RuAl (P4/mmm), Ru_{Al}^{0} center, under -2.4% of biaxial strain in the (001) plane, 32-atom cell, Al-rich / DFT (PBE) (remark: doubtful: it includes the strain energy of another functional's geometry) / formation energy 3.75 eV
AlSb (Cmc2_1), Sb_{i}^{0} center, under +1.2% of biaxial strain in the (11-20) plane, 32-atom cell, Al-rich / DFT (PBEsol) (remark: doubtful: it includes the strain energy of another functional's geometry) / formation energy 2.51 eV
Zr2Sn2S7Se (Cm), neutral S vacancy (site 3 of 5), 24-atom cell, from the pure elements / r²SCAN+D3(BJ)-ATM / formation energy 1.77 eV
Ge3Si5 (R3m), Va_{Ge}^{0} center (site 1 of 3), 32-atom cell, Ge-rich / DFT (PBE) (remark: doubtful: it includes the strain energy of another functional's geometry) / formation energy 2.29 eV
TiIrO4 (I-4m2), Ir_{Ti}^{0} center, 30-atom cell, from the pure elements / PET-OMat-S (machine-learned potential) / formation energy 7.30 eV
Cd3Hg3SSe5 (P3m1), S_{Se}^{0} center (site 1 of 5), 36-atom cell, from the pure elements / DFT (PBEsol) / formation energy 0.00 eV
LiMg3Ag4 (Im-3m), Ag_{Mg}^{0} center, 32-atom cell, from the pure elements / DFT (PBE) (remark: doubtful) / formation energy 0.40 eV
sillimanite (Al2SiO5) (Pnma), Si_{Al}^{0} center (6-fold site), 32-atom cell, from the pure elements / BLYP (remark: doubtful: it includes the strain energy of another functional's geometry) / formation energy 5.67 eV
ScIn2AlO6 (R3), neutral Li interstitial, 40-atom cell, from the pure elements / revPBE (remark: doubtful: it includes the strain energy of another functional's geometry) / formation energy 0.57 eV
CdZnSSe (P3m1), Va_{Cd}^{0} center (site 1 of 3), 36-atom cell, from the pure elements / SevenNet-0 (machine-learned potential) / formation energy 2.24 eV
LaYP2O8 (I-4m2), Va_{P}^{0} center (site 1 of 2), 36-atom cell, from the pure elements / DFT (r2SCAN) / formation energy 13.22 eV
CaAg2P2 (I4/mmm), neutral P vacancy, 25-atom cell, from the pure elements / PET-MAD-S 1.6 (machine-learned potential) / formation energy 0.57 eV
Al2PAs (R3m), Va_{Al}^{0} center (next to 1 As and 3 P), under -1% of biaxial strain in the (0001) plane ({111} on the underlying cubic axes), 28-atom cell, from the pure elements / MACE-MPA-0 (machine-learned potential) / formation energy 3.69 eV
GeSi3C3Sn (P3m1), Va_{Si}^{0} center (site 1 of 3), 32-atom cell, from the pure elements / DFT (PBE) (remark: doubtful: it includes the strain energy of another functional's geometry) / formation energy 3.60 eV
t-HfO2, Va_{O}^{0} center, under +2.25% of biaxial strain in the (001) plane, 24-atom cell, Hf-rich / DFT (PBE) (remark: doubtful: it includes the strain energy of another functional's geometry) / formation energy 0.82 eV
W2Mo2S5Se3 (P3m1), W_{Mo}^{0} center (site 1 of 2), 36-atom cell, from the pure elements / PBE+D3(BJ) / formation energy 0.16 eV
altaite (PbTe), Te_{Pb}^{0} center, 32-atom cell, Te-rich / DFT-LDA / formation energy 0.76 eV
Pb6SiO8 (P63mc), neutral Cu interstitial, 30-atom cell, from the pure elements / DFT (r2SCAN) (remark: doubtful: it includes the strain energy of another functional's geometry) / formation energy 1.67 eV
Si2CGe (R3m), Va_{Si}^{0} center (4-fold site), 28-atom cell, from the pure elements / PET-MAD-S 1.6 (machine-learned potential) / formation energy -0.81 eV
TaMoS4 (P-6m2), S_{Mo}^{0} center, 24-atom cell, from the pure elements / PBE+D3(BJ) / formation energy 5.39 eV
InGaZnO4 (R3m), Va_{Zn}^{0} center, 28-atom cell, from the pure elements / PBE+D3 (remark: doubtful: it includes the strain energy of another functional's geometry) / formation energy 6.43 eV
SnSi5C6 (P31m), neutral H interstitial, 36-atom cell, from the pure elements / DFT (PBE) / formation energy 3.18 eV
C15 CaAl2, Al_{Ca}^{0} center, 24-atom cell, Al-rich / DFT (PBEsol) / formation energy 0.64 eV
HfTaCN (R3m), neutral N vacancy, 28-atom cell, from the pure elements / DFT-LDA (remark: doubtful: it includes the strain energy of another functional's geometry) / formation energy 3.04 eV
Sr2HfSnO6 (I4/m), Va_{Sr}^{0} center, 30-atom cell, from the pure elements / DFT-LDA (remark: doubtful: it includes the strain energy of another functional's geometry) / formation energy 10.20 eV
rock-salt GaTe (Fm-3m), neutral Te vacancy, 32-atom cell, Ga-rich / PBE+D3 (remark: doubtful: it includes the strain energy of another functional's geometry) / formation energy 1.40 eV
willemite-II Si3N4, Va_{N}^{0} center, 28-atom cell, Si-rich / MS2 (remark: doubtful: it includes the strain energy of another functional's geometry) / formation energy 3.79 eV
Si3GeSn2 (P3m1), neutral Sn vacancy (site 2 of 2), 24-atom cell, from the pure elements / r²SCAN+SOC (remark: doubtful: it includes the strain energy of another functional's geometry) / formation energy 0.04 eV
HfTiSSe3 (P3m1), Ti_{i}^{0} center, 24-atom cell, from the pure elements / PBE+D3(BJ) / formation energy -1.77 eV
AlBNP (R3m), P_{i}^{0} center, 28-atom cell, from the pure elements / TPSS (remark: doubtful: it includes the strain energy of another functional's geometry) / formation energy 5.72 eV
Hf3ZrO8 (Amm2), Va_{O}^{0} center (site 4 of 6), 24-atom cell, from the pure elements / DFT (PBEsol) (remark: doubtful: it includes the strain energy of another functional's geometry) / formation energy 6.31 eV
BiSbSeTe2, Te_{Bi}^{0} center in a sheet, 20-atom cell, from the pure elements / SevenNet-0 (machine-learned potential) / formation energy 0.85 eV